First-principles data

Q: What does ωB97M-V/SMD//B3LYP-D4 give for the cleavage of the Si–N bond of the silicon nitride cluster model Si(NH₂)₃-NH₂ by HCl in aqueous solution (microsolvated by 3 additional H2O, c(preassociated etchant) = 1 mol/L, direct path without an adduct) (remark: this method missed its lab check)?
A: The Gibbs energy ΔG of the post-reactive complex relative to the reactants at infinite separation (25 °C) is -65.6 kJ mol⁻¹.

Task: estimate the RPBE on r2SCAN geometries result for the recoil ejection of Ru from the surface of Ru(0001), with a quarter layer of O in hcp hollows (2×2) (outward normal recoil of Ru (9 Ru-Ru surface bonds, depth 1.23 Å below the top atom), cell area 1.01 nm², 0 K) (remark: the same calculation in r2SCAN missed its lab check on differences between elements' cohesive energies).
Answer: energy to remove a neutral Ru atom to infinity without relaxation 6.84 eV

Task: estimate the RPBE//rev-vdW-DF2 result for the step in which adsorbed CH₃N(CH)CH₂CH(CH₃)O and adsorbed O react to give adsorbed CH₃N(C)CH₂CH(CH₃)O and adsorbed OH on Ni(111) (remark: not checked against measurements).
Answer: ΔE_rxn (species adsorbed separately) -0.54 eV

Task: estimate the r2SCAN with semicore states result for a Ga atom (bonded to 5 O at 1.90 to 1.97 Å) in amorphous Ga-Zn oxide (Ga:Zn = 5:1) (defect-free, quenched sample 3) (remark: such values missed their lab check; a learned potential made the glass).
Answer: ⁷¹Ga quadrupolar coupling constant C_Q 19.7 MHz